With DFT-PBEsol, we obtain for the (100) surface of Ir3Pt (I4/mmm) (7.7 Å film) a surface energy of 3.02 J/m².
Calculations on a film with its surfaces parallel to the (11-20) planes of GaTi2N (about 9 Å thick (on the ordered crystal's own axes), with Fe for the outermost Ti) with DFT-PBEsol yield a density of states within about 0.2 eV of the Fermi level of 0.589 states/eV per atom, a spin polarisation near the Fermi level of -22.82 % and a largest spin moment on one atom of 1.708 μB.
With DFT-PBEsol, we obtain for InAgPtSc (F-43m) a volume of 17.8 Å³ per atom.
With DFT-r2SCAN, we obtain for sulfur substituting for tellurium (S_Te) (8-fold site) in Ni6GeTe2 (I4mm) (1 in 8) a density of states within about 0.4 eV of the Fermi level of 0.625 states/eV per atom.
Calculations on Ca6SeTe5 (C2/m) with DFT-PBEsol yield a formation energy of -1.71 eV per atom.
Experimentally, SnSrO3 (Pnma) has an optical gap of 4.06 eV (perovskite). With GW (G₀W₀@r2SCAN), we obtain for orthorhombic perovskite SnSrO3 (Pnma) a calculated widest gap near the Fermi level of 3.916 eV and a calculated gap between filled and empty levels of 3.916 eV.
With DFT-HSE06, we obtain for scandium substituting for calcium (Sc_Ca) in FeCaSrBaO6 (F-43m) (1 in 4) a density of states within about 0.4 eV of the Fermi level of 0.141 states/eV per atom, a spin polarisation near the Fermi level of -97.91 %, a net spin moment of the cell of 15 μB and a largest spin moment on one atom of 2.666 μB.
Calculations on hafnium substituting for scandium (Hf_Sc) in Sn2Al3RuSc3 (P-62m) (1 in 9) with PET-MAD-S 1.6 (machine-learned potential) yield a substitution energy of 0.66 eV.
Calculations on In5CP2N2 (C2/m) with vdW-DF-cx (remark: doubtful: it includes the strain energy of another functional's geometry) yield an energy of mixing from In5CN4 and In5CP4 in the I4/m structure of 113.0 meV/atom.
With PET-OMAD-S (machine-learned potential), we obtain for Cu3Pt2Ba (P6/mmm) a shear modulus (Hill average) of 41.54 GPa, a Young's modulus (Hill average) of 110.5 GPa, an elastic constant C11 of 135.9 GPa, an elastic constant C12 of 76.78 GPa, an elastic constant C13 of 91.30 GPa and an elastic constant C33 of 213.3 GPa.
With mBEEF, we obtain for selenium substituting for oxygen (Se_O) (site 3 of 3) in WPO5 (C2/c) (1 in 20) a density of states within about 0.4 eV of the Fermi level of 0.410 states/eV per atom.
With mBEEF, we obtain for the (10-10) surface of Al6Zn3La2 (P-62m) (20.1 Å film) (remark: doubtful: it includes the strain energy of another functional's geometry) a surface energy of 1.27 J/m².
Calculations on a neutral tin-site vacancy (V_Sn) (site 3 of 4) in Sn9Y2Sr (P4/mmm) (24-atom cell) with DFT-HSE06 yield a density of states within about 0.4 eV of the Fermi level of 0.437 states/eV per atom.
Calculations on a neutral Ni vacancy (next to 8 Fe and 4 Mn) in Mn5Fe7Pd2Ni2 (Pm) (32-atom cell) with DFT-PBEsol (remark: doubtful) yield a density of states within about 0.4 eV of the Fermi level of 1.222 states/eV per atom, a spin polarisation near the Fermi level of -8.22 %, a net spin moment of the cell of 28.48 μB and a largest spin moment on one atom of 2.627 μB.
With r2SCAN+rVV10, we obtain for magnesium substituting for copper (Mg_Cu) (site 2 of 2) in Al9Cu2Ag2Ni2 (P3m1) (1 in 6) a substitution energy of 1.77 eV.
With DFT-PBEsol, we obtain for the (11-20) surface of Pd4Sc2LaMg (R-3m) (6.8 Å film) a calculated band gap of 0.00 eV.
Calculations on the (001) surface of CoZrSi (Pnma) (10.6 Å film) with DFT (LDA) yield a work function of 3.70 eV.
With DFT-r2SCAN, we obtain for Pt5Ru (Amm2) (remark: doubtful: a missing or small moment may come from starting with too little spin, or none) a density of states within about 0.4 eV of the Fermi level of 1.537 states/eV per atom.
Calculations on the (11-20) surface of Co2Ir (P-6m2) (5.2 Å film) with DFT-PBEsol (remark: not the ground state) yield a work function of 4.91 eV.
Calculations on Zr2RuPd (P4/mmm) with DFT-r2SCAN yield a calculated band gap of 0.00 eV.
With DFT-r2SCAN, we obtain for RhAgGeS4 (Imma) a lattice constant a of 7.197 Å, a lattice constant b of 7.270 Å and a lattice constant c of 10.06 Å.
With rVV10, we obtain for a free-standing 2D crystal of VTi2Se6 (C2/m) (1 layer) a mean distance to the nearest neighbour of 2.556 Å, a height between the outermost atoms of 3.150 Å, a lattice constant a of 3.515 Å and a lattice constant b of 18.28 Å.
With rMS-RPBEl, we obtain for a (110) film of Zr2NbAg (about 7 Å thick, with Au for the outermost Ag) a calculated band gap of 0.00 eV.
Calculations on cadmium substituting for titanium (Cd_Ti) in B11 AgTi (P4/nmm) (1 in 16) with vdW-DF2 yield a density of states within about 0.4 eV of the Fermi level of 0.658 states/eV per atom.